With ωB97M-V//r²SCAN+rVV10, we obtain for InMe3 adsorbed on a free monolayer of MoS2 (non-dissociative adsorption, θ = 0.72 nm⁻²) (remark: not checked against measurements) an E_ad (negative values indicate attraction to the surface) of -0.63 eV. With DD-PBE0, we obtain for one F atom replacing one O atom in amorphous In-Ga-Zn oxide (In:Ga:Zn atomic ratio 1:2:1) (Fermi energy at the conduction band edge, ½F2 and ½O2 reference states, O site formerly bound to Ga (1.85 Å), Zn (1.94 Å), In (2.27 Å)) (remark: a learned potential made the glass; not checked against measurements; one site in one model) an energy of formation for charge state +1 of -0.53 eV and an energy of formation for charge state -1 of -0.06 eV. Calculations on the EI fragmentation CoI(CO)3 + e⁻ → [CO]⁺ + CoI(CO)2 + 2e⁻ (gas phase) with ωB97M-V//ωB97X-D3(BJ) (remark: not checked against measurements; a ground state's spin is unsure) yield a thermochemical threshold at 0 K of 15.06 eV. Calculations on manganese at the Σ13 (510)[001] symmetric tilt boundary of face-centered cubic Cu (substitutional at the most compressed Cu site, one solute per 0.98 nm²) with r²SCAN (remark: this method missed its lab check) yield an impurity segregation energy with respect to the substitutional position in bulk Cu (negative = attractive) of 0.44 eV.